crystal & system & functional & remark & ionization potential [eV] \\
\hline
Ge2Bi3SbTe8 & sheet, +1.5% biaxial strain in its plane & r²SCAN & doubtful & 5.29 \\
CdP2SnS6 & sheet & HSE & - & 6.04 \\